We ran HSE06 on the (101) surface of AgIn5Te8 (space group P-42m) (ending in 2 Te over 2 In, from the bulk band edges) and found that its electron affinity is 4.50 eV.